compound  space group  system  method  remark  result
GaVO4(001) surface  C2/m, #12  6.2 Å thin film  optB88-vdW  doubtful: it includes the strain energy of another functional's geometry  γ_surf 0.45 J m⁻²
LaZnAl  Pnma, #62  -  GGA-PBEsol  -  formation enthalpy -0.42 eV per atom